Task: estimate the r2SCAN with half a core hole result for an O atom (of a hydroxyl; neighbours Zn at 2.00 Å (which has 4 O), In at 2.17 Å (5 O); H at 0.970 Å; 0.97 Å from the defect) at interstitial H (charge +1; as a hydroxyl; nearest metals Zn at 2.4 Å, Ga at 2.5 Å, In at 2.8 Å, In at 2.9 Å and Zn at 2.9 Å) in InGaZnO$_{4}$ in the amorphous phase (convolved with a 1 eV broadening function, energies calibrated on the observed peak of ZnO) (remark: such values missed their lab check; a learned potential made the glass; includes a lasting rearrangement of the glass).
Answer: O K-edge absorption threshold (taken at a cross-section of 0.25 Mb) 533.07 eV, centroid energy of the O K-edge absorption spectrum between 528 and 548 eV 539.85 eV, energy position of peak 1 of 2 in the O K-edge X-ray absorption near-edge structure 538.7 eV and O K-edge photoabsorption peak location (no. 2 of 2) 547.1 eV